Calculated properties

bare molybdenum(110), reaction [O]* + MoF6 → F* + [O]MoF5* at a full inhibitor layer of acetic acid (bound by AcOH → C2H3O* + O* + ½ H2; 3.9 per nm²), 10 Pa gas pressure, 1.54 nm² cell / transition-state theory on rev-vdW-DF2//r²SCAN+rVV10 (remark: not checked against measurements; the adsorbed precursor is ionized, so this holds only at about one per cell; with estimated vibrations) / log10(r_fwd / s⁻¹) per site at 400 °C, reverse reaction neglected: 4.1
clean (100) surface of TiN, reaction Ru(tmm)(CO)3 → Ru(tmm)(CO)2* + CO* (Ru(tmm)(CO)3 = tricarbonyl(trimethylenemethane)ruthenium) at a full inhibitor layer of dichlorodimethylsilane (bound by SiMe2Cl2 → SiC2H6Cl* + Cl*; 1.7 per nm²), 10 Pa gas pressure, 1.78 nm² cell / transition-state theory on rev-vdW-DF2//r²SCAN+rVV10 (remark: not checked against measurements; a higher saddle may lie on the way; its electronic state is in doubt; no saddle was found; the products lie above the transition state; with estimated vibrations) / log10(r_fwd / s⁻¹) per site at 250 °C, reverse reaction neglected: -0.8